First-principles data

Crystal	Symmetry	System	Theory	Remark	Result
ordered Cs2S0.5Se0.5	R-3m, no. 166	Cl at the S position (Cl_S), sublattice concentration 1/4	r²SCAN	doubtful	energy of substitution 0.01 eV
ZnCd2SSe2	Pm, no. 6	-	HSE06	-	calculated widest DOS gap near the Fermi level E_F 1.736 eV; calculated ε(lowest unoccupied) − ε(highest occupied) 1.736 eV
AlN	Fm-3m, no. 225	Mo at the Al position (Mo_Al), sublattice concentration 1/27	GAM	-	energy of substitution 3.61 eV
SnPdSe2	R-3m, no. 166	-	GGA-PBEsol	-	lowest optical phonon frequency at Γ (imaginary shown as negative) 88.62 cm-1
(100) Ni2MgP2 surface	I4/mmm, no. 139	thickness t = 7.6 Å	LDA	doubtful: it includes the strain energy of another functional's geometry	surface energy σ 1.32 J/m^2
(010) Al2InNAs2 surface	Cm, no. 8	thickness t = 3.7 Å	r2SCAN+D3(BJ)	-	surface energy σ 0.65 J/m^2
InKCl3	R3, no. 146	-	LDA	-	Hill-averaged shear modulus G_H 5.68 GPa; E_VRH 15.70 GPa; single-crystal elastic constant C11 38.27 GPa; single-crystal elastic constant C12 26.49 GPa
Rb2TeO2F4	I4/m	-	GGA-PBEsol	-	V/N 19.4 Å^3/atom
GaPd2LaGe	P4/nmm, no. 129	-	rMS-RPBEl	-	calculated band-gap energy 0.00 eV
Mg2AsPO7	Cm, no. 8	neutral O monovacancy (V_O) (site 5 of 5), 55-atom simulation cell, with respect to the elemental phases	r²SCAN	-	E_f 2.50 eV
(11-20) Sn3Au3CuIn2 surface	P3m1, no. 156	thickness t = 4.6 Å	GGA-PBEsol	-	surface energy σ 0.64 J/m^2
(001) CuMg2As2O8 surface	P-1, no. 2	thickness t = 12.4 Å	GGA-PBEsol	-	ionisation energy 6.92 eV
BiIrO4	P21/c, no. 14	-	MACE-MPA-0 (machine-learned potential)	without LO-TO splitting	maximum zone-center phonon frequency (no LO-TO splitting) 570 cm-1
(110) CsCl-type AgLa surface	-	thickness t = 13.3 Å	r²SCAN	-	surface energy σ 0.82 J/m^2
(001) In4Ni4Ca3 surface	I-43m, no. 217	thickness t = 7.7 Å	LDA	-	electron work function 4.26 eV
Na6S2O9	I4/mmm	N substituting for O (6-fold site), 1 in 18	HSE06	-	calculated ε(lowest unoccupied) − ε(highest occupied) 1.980 eV; net spin magnetisation per cell 1 Bohr magnetons; highest spin moment of any atom 0.567 Bohr magnetons